First-principles data

* Mg2Co2O(OH)7 [P1]: r²SCAN largest atomic moment 2.52 μB, magnetisation 0.00 T, lead of parallel spins over the best other order -3 meV per magnetic atom
* rhombohedral Cs9Cr7O24 [R3, No. 146]: r2SCAN+U (remark: the magnetic order is undecided) net moment 0.07 μB per atom